Simulation summary

RPBE//r²SCAN+rVV10 run on bare Nb(110) surface, reaction N2H4 → NH2* + NH2* (dissociative adsorption), 1.23 nm² supercell (remark: not checked against measurements) finished: adsorption energy before reaction (negative if bound) = -0.82 eV, reaction energy (from the separated reactants to the product) = -3.61 eV
LAK with a full core hole on r²SCAN geometries run on amorphous Ga-Zn oxide (Ga:Zn = 2:1), O atom (neighbours Ga at 1.85 Å (which has 4 O), Ga at 1.92 Å (4 O), Ga at 1.96 Å (5 O); 2.21 Å from the defect) at an O vacancy (charge +2; the missing O was bonded to 3 Ga; nearest metals Ga at 2.0 Å, Ga at 2.2 Å, Ga at 2.4 Å, Zn at 3.1 Å and Ga at 3.1 Å) (remark: such values missed their lab check; a learned potential made the glass) finished: shift of the onset of the O K-edge absorption (relative to the same atom without the defect) = 0.40 eV, shift of the centroid of the O K-edge absorption (relative to the same atom without the defect) = -0.17 eV
HSE06 ΔSCF on r²SCAN+rVV10 geometries run on amorphous HfO2 with 6.7 F per nm², surface Hf atom (bonded to 6 O, and to F of the adsorbate; 3.7 Å below the adsorbate-free surface's top heavy atom) beside intact adsorbed SiF4, coverage 0.84 per nm² (remark: its lab check passed, but had no case like this; one small patch, and a learned potential made the glass; the surface is metastable, as it has a lower form; a bond of the surface opens; less sure for a transition metal in a compound) finished: core-level Hf 4f7/2 binding-energy shift (relative to the substrate's own line) = 0.40 eV
rev-vdW-DF2 run on SiH3SiH2SiH2 adsorbed on Si-terminated NbSi2(10-12) precovered with 5.2 I per nm², 1.53 nm² cell (remark: the layer rearranges into a higher form than its reference, and a lower one may exist) finished: net Bader charge on the adsorbate = -0.11 e, work function change on adsorption = 0.08 eV, highest harmonic wavenumber of the adsorbate = 2174 cm-1
r²SCAN+rVV10 run on lone vanadium adatom on suspended monolayer 1H-MoSe2 with one Mo and three of its coordinating Se atoms missing, cut from the upper surface, as adsorbed, bottom-side approach finished: Bader charge of V = 1.08 e, Hirshfeld moment of V = 1.03 μB, net spin moment = 1 μB, shortest V-Se distance = 2.43 Å, shortest V-Mo distance = 2.65 Å
HSE run on HfO2/SiO2 on Si(001), added B atom (bonded to 1 O at 1.36 Å and 2 Si at 2.05 Å; 1.0 Å into the Si from the Si/SiO2 interface at the channel's upper face) at a Si dangling bond (backed by two Si and one O) with B in place of the Si (charge 0; 1.0 Å into the Si from the Si/SiO2 interface at the channel's upper face) in a stack (remark: one small model of the interface) finished: intrinsic-atomic-orbital (IAO) charge of B (ground state) = 0.03 e
LAK ΔSCF on r²SCAN geometries run on a-InGaZnO (In:Ga:Zn = 5:1:6), O atom (of those within 4 Å) whose 1s level changes most at an O vacancy holding two H (charge 0) (remark: not checked against measurements; a learned potential made the glass; some sites include a lasting rearrangement of the glass) finished: core-level O 1s binding-energy shift (relative to its element's mean in the defect-free film, mean over 6 sites) = -0.12 eV, core-level O 1s binding-energy shift (relative to its element's mean in the defect-free film, lowest of 6 sites) = -0.46 eV, core-level O 1s binding-energy shift (relative to its element's mean in the defect-free film, highest of 6 sites) = 0.43 eV, scatter (1σ) of the core-level O 1s binding-energy shift (over 6 sites) = 0.33 eV
RPBE//r²SCAN+rVV10 run on initially bare In0.5Ga0.5As(110), after adsorbing 11.0 Cl per nm², reaction HCl(g) → Cl(surface) + 1/2 H2(g), 1.46 nm² cell (remark: r2SCAN+rVV10 missed its lab check on metals; a rebuilt layer, which a real surface needn't reach; the alloy is an ordered stand-in) finished: mean reaction energy (from zero up to this coverage) = -0.38 eV
r²SCAN+rVV10 run on Ge(110) surface with each topmost Ge atom bonded to one H atom, etch step (*Ge)(*GeH)2Ge• + CH2F2(g) → (*Ge)(*GeH)2GeF + CH2F(g) (the dangling bond taking F from CH2F2), cell area 1.36 nm² finished: Ge-F distance at the transition state (a bond that the reaction forms) = 2.06 Å, F-C distance at the transition state (a bond that the reaction breaks) = 1.79 Å, lower bound on the transition state's imaginary frequency = 631 cm-1
r²SCAN run on ruthenium metal [Fm-3m], [100] compression with full transverse and shear relaxation (remark: run without spin, though a magnetic state lies lower at the highest stress; past the first instability in r2SCAN) finished: strain energy (at 10% compressive strain) = 173.4 meV/atom, strain energy (at 12% compressive strain) = 253.5 meV/atom, strain energy (at 14% compressive strain) = 343.2 meV/atom, strain energy (at 14.5% compressive strain) = 368.4 meV/atom, strain energy (at 15% compressive strain) = 390.1 meV/atom, strain energy (at 15.5% compressive strain) = 413.5 meV/atom
ωB97X-D3(BJ) run on gas-phase ligand exchange Rh(Me-amd)(CO)2 + Zn(C2H5)2 → Rh(C2H5)(CO)2 + Zn(Me-amd)(C2H5), Me-amd: N,N'-dimethylacetamidinate finished: activation entropy at 298 K and 1 bar (from separated reactants, singlet path) = -204.1 J/(mol K), zero-point contribution to the activation enthalpy (from separated reactants, singlet path) = 2.5 kJ/mol
GGA-PBEsol run on TiN [Fm-3m], A step (close-packed, with a square microfacet) on the Ti-ended (111) surface, unreconstructed, one layer high, from the vicinal (223) surface with terraces 12.0 Å wide, second lowest-energy edge termination in PBEsol at midway chemical potentials, whose least coordinated atom is Ti with 3 neighbours, with 0.33 more N atoms per period than the crystal and its terraces would have, for the Ti atom with 5 neighbours within 2.53 Å finished: outward displacement from the bulk site (normal to the vicinal surface) = -0.02 Å, mean change in its bond lengths from the bulk = -0.5 %, centre of its occupied d states (relative to the Fermi level) = -3.17 eV
HSE run on 4H-silicon carbide, boron atom occupying a silicon lattice site next to a magnesium atom occupying a silicon lattice site, 4H polytype, charge 0, spin 3/2, on the quasi-cubic site of Si and the quasi-cubic site of Si, about C1 symmetry, nucleus: C with 3 Si at 1.85 to 1.87 Å and 1 Mg at 2.15 Å, 3.63 Å from the atom with the most spin (remark: the ground state is unsure) finished: principal ¹³C hyperfine value (smallest in size) = -0.06 MHz, principal ¹³C hyperfine value (middle in size) = 0.14 MHz, principal ¹³C hyperfine value (largest in size) = 38.2 MHz, core-polarization part of the isotropic ¹³C hyperfine coupling = -15.0 MHz
ωB97M-V/C-PCM//B3LYP-D4 run on aqueous Zr-O scission with H2O2 as the etching species (no O-O cleavage, Zr(OH)F2-OZr(OH)3 cluster for ZrO2), 3 additional explicit water molecules, 1 M etchant, pathway in which the metal first binds the incoming group (remark: this method missed its lab check; the change with temperature is unreliable; the metal has fewer neighbors than in many solids, so may react far more easily than its film; the metal may hold too few waters; ωB97M-V's barriers on metals are below measured ones; forms with a further bridge, which can be much lower, were left out) finished: log10 of the Eyring rate per bond in s⁻¹ (80 °C, 1 mol/L of etchant) = 1.0
r²SCAN ΔSCF on r²SCAN+rVV10 geometries run on clean CoSi2(111) with the surface stacking sequence Si/Co/Si, surface Co atom (bonded to 7 Si, and to Ti of the adsorbate; 0.6 Å below the adsorbate-free surface's top heavy atom) beside reacted TiI4 (split into I3Ti (on Co and Si) and I (on Co and Si)), adsorbate coverage of 0.91 per nm² (remark: its lab check passed, but had no case like this; its calibration, in a metal, may not carry over; other products may be lower) finished: core-level Co 2p3/2 binding energy (from the Fermi level, calibrated to one measured line) = 778.44 eV
r²SCAN+rVV10 on r²SCAN geometries run on an extra Ir atom in amorphous Ta3N5, charge +1, mean over cells (remark: not checked against measurements; a learned potential made the glass; a lower path may be missing; an electronic state is unsure) finished: barrier to migrate 10 Å from its lowest site = 2.57 eV
PBEsol on HSE06 geometries run on wurtzite aluminum nitride, hafnium atom occupying an aluminum lattice site next to a hafnium atom occupying an aluminum lattice site, charge 0, spin 1, about Cs symmetry, nucleus: Hf with 5 N at 2.05 to 2.90 Å, part of the defect and with the most spin, mean of 2 alike (remark: the ground state is unsure) finished: net spin on the atom (in its Voronoi cell) = 0.516 electrons
rev-vdW-DF2 run on SiHF3/ZrSi2(021) (c < a < b setting, Si-terminated) (remark: this method missed its lab check) finished: adsorption energy (negative if bound) = -0.21 eV, formation energy (against HF(g), SiH4(g) and H2(g)) = -4.12 eV
HSE06+D3(BJ) run on V_O–N complex near the a-HfO2/1L-WS2 interface, in the amorphous HfO2, 1.1 Å away from interface 1 (remark: one site in one model) finished: net spin moment (charge state -1) = 0.00 μB, length of the N atom's shortest bond, to Hf (charge state -1) = 1.978 Å, intrinsic atomic orbital (IAO) charge of the N atom (charge state -1) = -0.92 e
DFT-LDA run on Lu-doped wurtzite GaN with Lu on 33.3% of cation sites, (0001) film, +2% epitaxial strain, one Ga32Lu16N48 SQS supercell (remark: not checked against measurements) finished: lattice constant a = 3.394 Å, lattice constant c = 5.097 Å
r²SCAN run on niobium trialuminide [I4/mmm], nitrogen interstitial next to an aluminum vacancy, Al vacancy on the 4d site, D0_22 structure finished: relaxation volume (256-site supercell) = 3.8 Å³, distance from the defect atom to the nearest Al atom = 1.91 Å, distance from the N defect atom to the center of the vacant site = 2.27 Å, Bader charge of the N defect atom = -2.35 e
CCSD(T)//ωB97X-D3(BJ) run on protonolysis reaction AlF3 + (CH3)3CNH2 → Al((CH3)3CNH)F2 + HF in the gas phase finished: reaction enthalpy at 298 K = 79.6 kJ/mol
r²SCAN+rVV10 on r²SCAN geometries run on Co_i in amorphous TiSi2O6, q = +2, mean over supercells (remark: not checked against measurements; a learned potential made the glass) finished: barrier to migrate 10 Å from its lowest site = 1.48 eV
r²SCAN molecular dynamics run on β-Si3N4(0001) terminated by 6.0 NH2 and 6.0 NH per nm², dosed with 5.3 HCl per nm², one impact of a neutral 25 eV Ar atom, incident along the normal, on a line that passes 1.56 Å from Cl 2.5 Å above the top and 0.60 Å from H 0.7 Å above the top, slab at 0 K, depths below the host's highest atom, negative above it (remark: one trajectory, not a mean) finished: depth of the projectile (at 1.2 fs) = -5.86 Å, depth of the projectile (at 7.1 fs) = -5.21 Å, depth of the projectile (at 13 fs) = -4.56 Å, depth of the projectile (at 19 fs) = -3.93 Å, depth of the projectile (at 25.3 fs) = -3.32 Å, depth of the projectile (at 32.1 fs) = -2.73 Å
r²SCAN+rVV10 run on layered hexagonal (held flat) Al0.67Sc0.33N with Mg on 4.17% of the cation sites and Hf on 4.17% of the cation sites, stress-free, one quasi-random Al28Sc16Hf2Mg2N48 cell finished: effective coordination number of Mg = 4.6, mean bond length of Mg = 2.123 Å, effective coordination number of N = 4.6, mean bond length of N = 2.029 Å
RPBE//rev-vdW-DF2 run on CH3NC(CH3)NCH2 adsorbed on Ni/Si-terminated NiSi(010) (axes b < a < c) (remark: the same calculation in rev-vdW-DF2 missed its lab check) finished: adsorption energy (negative if bound) = -2.40 eV, formation energy (against CH4(g), NH3(g) and H2(g)) = 4.38 eV
r²SCAN run on zircon-type ZrSiO4, oxygen vacancy next to the hydrogen interstitial, charge state +1 (remark: such values missed their lab check; the H fills the vacancy) finished: initial-state O 1s binding-energy shift from the perfect crystal (one atom 2.4 Å from the defect's centre) = 0.61 eV, initial-state O 1s binding-energy shift from the perfect crystal (one atom 2.5 Å from the defect's centre) = 0.55 eV, initial-state O 1s binding-energy shift from the perfect crystal (mean over 2 atoms 2.7 Å from the defect's centre) = 0.40 eV, initial-state O 1s binding-energy shift from the perfect crystal (mean over 4 atoms 2.8 Å from the defect's centre) = 0.40 eV, initial-state O 1s binding-energy shift from the perfect crystal (mean over 2 atoms 3.1 Å from the defect's centre) = 0.32 eV, initial-state O 1s binding-energy shift from the perfect crystal (one atom 3.3 Å from the defect's centre) = 0.23 eV
r²SCAN run on cobalt [Fm-3m], pair of nitrogen and oxygen interstitials, 108-site supercell, N–O distance 4.30 Å, no shared host neighbors, N coordinated by 6 Co and O by 6 Co finished: change in the relaxation volume on pairing = -0.1 Å³, largest displacement of a host atom = 0.18 Å, Bader charge of N = -1.21 e, shortest N-Co distance = 1.86 Å, Bader charge of O = -1.16 e, shortest O-Co distance = 1.92 Å
G0W0@ωB97X-D3(BJ)//ωB97X-D3(BJ) run on gaseous GeCl(OH), name: chloro(hydroxo)germanium (remark: not checked against measurements) finished: binding energy of occupied level 7 (counted from the highest, with levels of like energy grouped) = 24.7 eV, binding energy of occupied level 8 (counted from the highest, with levels of like energy grouped) = 31.2 eV
HISS run on interstitial hydrogen in amorphous indium silicon oxide (In:Si = 5:1), mean across sites (remark: a learned potential made the glass; not checked against measurements) finished: lowest single-hop barrier (charge +1, the proton moves to another O) = 0.77 eV
HSE run on near-interfacial O_i defect in an a-ZrO2/a-Al2O3 stack, inside the amorphous Al2O3 film, 4.9 Å off interface 1, +2 state bonded to 2 aluminum and 1 oxygen, -2 state bonded to 4 aluminum (remark: one site in one model; this method missed its lab check) finished: isotropic O-17 hyperfine coupling of the atom with the most spin (charge state -1) = -82.5 MHz
HSE06-D3(BJ)//r²SCAN+rVV10 run on otherwise bare Si0.5Ge0.5(001)-2×1 surface, biaxially strained by −2.0% to match the in-plane lattice of Si, reaction NH* → N* + H* (decomposition of an adsorbed fragment; the group's H moves to a surface Ge atom that is two bonds from its site) bridging the two atoms of one dimer (Si and Si), 2.36 nm² supercell (remark: r2SCAN+rVV10 missed its lab check on barriers; one random arrangement of the alloy) finished: activation barrier = 2.25 eV, reverse barrier = 1.92 eV